* normal-density amorphous SiO2 generated by bond switching, reaction Si-O + H2 → Si-H + H-O of one molecule with one Si-O bond, mean over 3 typical bonds: PBE0-D3(BJ) on r2SCAN+rVV10 geometries (remark: barely checked against measurements; the glass is a bond-switching model; probably about 0.2 eV too low, to judge by coupled cluster on molecules) TS energy (relative to the isolated molecule and bare glass) 2.63 eV, activation energy Ea from the lowest-energy pre-reaction state at the bond 2.67 eV
* amorphous SiOCN with 11% H (modelled as Si40O40N18C10H14), reaction Si-C + HCl → Si-Cl + H-C of one molecule with one Si-C bond, at one 1.88 Å bond picked as typical, with the attacked Si bonded to 2 O, 1 N and 1 C, and the leaving C to 4 Si at angles of 105°, 111° and 122° to the bond: r2SCAN+rVV10 (remark: barely checked against measurements; the glass is a bond-switching model; probably about 0.2 eV too low, to judge by coupled cluster on molecules; the highest of 2 saddles; a higher saddle may lie on the way) TS energy (relative to the isolated molecule and bare glass) 1.73 eV, activation energy Ea from the lowest-energy pre-reaction state at the bond 2.20 eV
* sp²-bonded amorphous BN, reaction B-N + H2S → B-SH + H-N of one molecule with one B-N bond, at one 1.46 Å bond picked as typical, with the attacked B bonded to 3 N, and the leaving N to 3 B at angles of 121° and 129° to the bond: rev-vdW-DF2 on r2SCAN+rVV10 geometries (remark: barely checked against measurements; the glass is a bond-switching model; probably about 0.2 eV too low, to judge by coupled cluster on molecules) TS energy (relative to the isolated molecule and bare glass) 1.28 eV, activation energy Ea from the lowest-energy pre-reaction state at the bond 1.81 eV
* OSG (SiCOH) with one methyl group per three Si atoms (modeled as Si30C10O55H30), reaction Si-O + H2S → Si-SH + H-O of one molecule with one Si-O bond, at one 1.6 Å bond picked as typical, with the attacked Si bonded to 4 O, and the leaving O to 2 Si at an angle of 145° to the bond: PBE0-D3(BJ) on r2SCAN+rVV10 geometries (remark: barely checked against measurements; the glass is a bond-switching model; probably about 0.2 eV too low, to judge by coupled cluster on molecules) TS energy (relative to the isolated molecule and bare glass) 2.44 eV, activation energy Ea from the lowest-energy pre-reaction state at the bond 2.80 eV
* β-Si3N4(0001) with 6.0 NH2 and 6.0 NH per nm², reaction Al-N-H* + TaCl5 → Al-N-TaCl4* + HCl (next cycle's ligand exchange; following N-H* + AlMe3 → N-AlMe2* + CH4 and then N-AlMe2* + NH3 → N-AlMe(NH2)* + CH4 and then N-AlMe(NH2)* + NH3 → N-Al(NH2)2* + CH4; the grafted Al is bonded to one N and two NH2 of the surface), 1.50 nm² cell: HSE06-D3(BJ)//r2SCAN+rVV10 (remark: r2SCAN+rVV10 missed its lab check on barriers; a higher saddle may lie on the way) TS energy relative to isolated reactants -1.79 eV, reverse activation barrier from an intermediate 0.25 eV
* GeSe glass, reaction Ge-Ge + H2S → Ge-SH + H-Ge of one molecule with one Ge-Ge bond, lowest found in a search over such bonds: r2SCAN on r2SCAN+rVV10 geometries (remark: barely checked against measurements; a learned potential made the glass; probably about 0.2 eV too low, to judge by coupled cluster on molecules; includes a lasting rearrangement of the glass) TS energy (relative to the isolated molecule and bare glass) 1.22 eV
* amorphous Si42C10O64 cell representing H-free SiOC with 9 at.% C, reaction Si-C + CH3OH → Si-OCH3 + H-C of one molecule with one Si-C bond, at one 1.93 Å bond picked as typical, with the attacked Si bonded to 2 O and 2 C, and the leaving C to 4 Si at angles of 109°, 113° and 117° to the bond: rev-vdW-DF2 on r2SCAN+rVV10 geometries (remark: barely checked against measurements; the glass is a bond-switching model; probably about 0.2 eV too low, to judge by coupled cluster on molecules) TS energy (relative to the isolated molecule and bare glass) 3.27 eV
* porous OSG (SiCOH) with CH3/Si = 2/3 (Si27C18O45H54 cell), reaction Si-CH3 + H2S → Si-SH + CH4 of one molecule with one Si-CH3 bond, at one 1.84 Å bond picked for a low transition state, with the attacked Si bonded to 3 O and 1 C, and the leaving C to 3 H and 1 Si at angles of 111°, 111° and 112° to the bond: rev-vdW-DF2 on r2SCAN+rVV10 geometries (remark: barely checked against measurements; the glass is a bond-switching model; probably about 0.2 eV too low, to judge by coupled cluster on molecules) TS energy (relative to the isolated molecule and bare glass) 2.06 eV, activation energy Ea from the lowest-energy pre-reaction state at the bond 2.38 eV
* Si0.5Ge0.5(100)-(2×1), with one Cl on each dimer atom, etch step Cl(g) → Cl (on its neighbour Si), with none of the surface's bonds parted (the first reaction of Cl• near the Si-Si back bond of (*GeCl)(*Si)2SiCl), near the site: one Si atom starts bonded to Si at 2.35, Ge at 2.38, Ge at 2.40, Ge at 2.40 Å, 1.22 nm² cell: rev-vdW-DF2//r2SCAN+rVV10 (remark: r2SCAN+rVV10 missed its lab check on barriers; another bond may react more easily; its electronic state is in doubt; one random arrangement of the alloy; semilocal DFT tends to lower or remove radicals' barriers; the etchant has already bound at the start; the saddle may be that of another motion; without the halogen atom's spin-orbit coupling) transition state energy with respect to the separated reactants -1.75 eV
* LaAlO3 glass, reaction Al-O + H2 → Al-H + H-O of one molecule with one Al-O bond, at one 1.76 Å bond picked as typical, with the attacked Al bonded to 4 O, and the leaving O to 2 Al and 1 La at angles of 113° and 125° to the bond: PBE0-D3(BJ) on r2SCAN+rVV10 geometries (remark: barely checked against measurements; a learned potential made the glass; other bonds change too; probably about 0.2 eV too low, to judge by coupled cluster on molecules; the search is unsure in glasses with a metal; the attacked bond doesn't fully break) TS energy (relative to the isolated molecule and bare glass) 2.05 eV
* fluorosilicate glass (SiOF) with 7% F (modelled as Si36F8O68), reaction Si-O + H2S → Si-SH + H-O of one molecule with one Si-O bond, at one 1.59 Å bond picked as typical, with the attacked Si bonded to 1 F and 3 O, and the leaving O to 2 Si at an angle of 153° to the bond: rev-vdW-DF2 on r2SCAN+rVV10 geometries (remark: barely checked against measurements; the glass is a bond-switching model; probably about 0.2 eV too low, to judge by coupled cluster on molecules; the attacked bond doesn't fully break) TS energy (relative to the isolated molecule and bare glass) 1.85 eV, activation energy Ea from the lowest-energy pre-reaction state at the bond 2.10 eV
* As2Se3 glass, reaction Se-Se + H2O → Se-OH + H-Se of one molecule with one Se-Se bond, at one 2.36 Å bond picked as typical, with the attacked Se bonded to 1 Se and 1 As, and the leaving Se to 1 Se and 1 As at an angle of 108° to the bond: rev-vdW-DF2 on r2SCAN+rVV10 geometries (remark: barely checked against measurements; a learned potential made the glass; probably about 0.2 eV too low, to judge by coupled cluster on molecules; the highest of 2 saddles) TS energy (relative to the isolated molecule and bare glass) 1.94 eV, activation energy Ea from the lowest-energy pre-reaction state at the bond 2.30 eV